Simulation summary

Q: What does DFT-r2SCAN give for orthorhombic TcRhGeAs [Pmn2$_1$]?
A: The ΔH$_f$ is -0.34 eV/atom.

Task: estimate the DFT-r2SCAN result for cubic ZrFe$_4$Co [F-43m].
Answer: ΔH$_f$ -0.04 eV/atom

Q: What does DFT-PBE give for orthorhombic Pd$_7$Pt$_2$Pb [Cmmm]?
A: The ΔH$_f$ is -0.10 eV/atom.

Q: What does DFT-r2SCAN give for tetragonal NaCuVF$_6$ [P4$_2$nm]?
A: The ΔH$_f$ is -2.74 eV/atom.

Task: estimate the DFT-r2SCAN result for tetragonal Be$_3$P$_2$ [I-42d] (spin polarization neglected).
Answer: ΔH$_f$ -0.33 eV/atom

Task: estimate the DFT-r2SCAN result for tetragonal Fe$_3$Co$_3$Si$_2$ [P-4m2].
Answer: ΔH$_f$ -0.38 eV/atom

Q: What does r2SCAN+rVV10 give for tetragonal Tl$_2$AlF$_5$ [P4/mmm]?
A: The ΔH$_f$ is -2.93 eV/atom.

Task: estimate the DFT-r2SCAN result for orthorhombic ZrCuZn [Imma].
Answer: ΔH$_f$ -0.25 eV/atom